IrLaO$_6$Sr$_2$ (space group C2/m, No. 12) | DFT (r2SCAN) | elastic stiffness C11 205 GPa | elastic stiffness C12 77.8 GPa | elastic stiffness C13 111 GPa | elastic stiffness C22 193 GPa | elastic stiffness C23 112 GPa | elastic stiffness C33 199 GPa
Au$_2$In$_3$ (space group P6$_3$/mmc, No. 194) | DFT (r2SCAN) | density of electronic states at ε$_F$ 0.36 per eV per atom
BrCsO$_3$U (space group P2$_1$/m, No. 11) | r2SCAN+rVV10 shifted to the HSE06 gap | principal refractive index at 589 nm (23° from a) 1.89 | refractive index at 589 nm at 38° to the c axis 1.91 | n (E ∥ b, λ = 589 nm) 2.00
Ba2Pt6AsP (space group R-3m) | DFT (r2SCAN) | mean atomic volume 21 A^3/atom
Rb3Pb2PaS6 (space group C2/m) | r2SCAN+rVV10 | average Bader volume of Rb 28.0 Å3 | average Bader volume of Pb 25.3 Å3 | average Bader volume of Pa 19.0 Å3 | average Bader volume of S 32.5 Å3
Au$_6$CuMg (space group P4/mmm, No. 123) | DFT (r2SCAN) | plasma frequency ω$_p$ 7.40 eV | RMS Fermi velocity 11.0 ×10⁵ m/s | ρ$_{0λ}$ product 10.2 ×10⁻¹⁶ Ω m² | smallest intraband plasma frequency 7.40 eV | ħω_p (max) 7.42 eV | ρλ product along the best axis 10.2 ×10⁻¹⁶ Ω m²
CoHfIrZn (space group F$\bar{4}$3m, No. 216) | DFT (r2SCAN) | Zn 3d orbital occupancy per atom 9.9 | occupied Zn 3d band centre relative to E$_F$ -6.98 eV
LiAcZr2N4 (space group Cmcm) | DFT (r2SCAN) | average Bader volume of Li 2.5 Å3 | average Bader volume of Ac 20.6 Å3 | average Bader volume of Zr 11.1 Å3 | average Bader volume of N 14.8 Å3